First-principles data

DFT-LDA gives parallel bilayer InSe sliding from the AbbA BccB to the AbbA CaaC configuration (under a vertical pressure of 8 GPa, sites lettered from the bottom, anions in capitals) (remark: not checked against measurements) a single-layer 2D elastic constant C11 of 57.5 N/m and a single-layer 2D elastic constant C12 of 16.5 N/m.

r2SCAN+rVV10 predicts that a 0°-aligned BN bilayer undergoing interlayer slip from Ab-Bc to Ab-Ca stacking (under a vertical pressure of 2 GPa, sites lettered from the bottom, anions in capitals) (remark: not checked against measurements) has a single-layer 2D elastic constant C11 of 304.7 N/m and a single-layer 2D elastic constant C12 of 64.7 N/m.